DFT results

TiS2 (R-3m, rhombohedral); HSE06; calculated electronic band gap: 0.58 eV [measured: TiS2 (1T, P-3m1): band gap = 0.17 eV]
Ga2K3As2 (Immm, orthorhombic); r2SCAN+rVV10; V_zz(Ga): 7.86 ×10²¹ V/m²; η_Q(Ga): 0.58; Ga quadrupolar coupling constant C_Q (absolute value): 32.5 MHz; highest NQR transition frequency for Ga: 17.1 MHz; V_zz(As): 8.99 ×10²¹ V/m²; η_Q(As): 0.30
Mn2TiGa (P4/mmm); r2SCAN; colour parameter L*: 79; colour parameter a*: -1; yellowness (b*): 6; chroma (C*_ab): 6
MgPbBr4 (P2/m, monoclinic); r2SCAN+rVV10; m_dh*: 1.1 mₑ; valence band effective density of states N_v at 300 K: 3e+19 cm⁻³; energy spacing of the two uppermost valence bands: 0.69 eV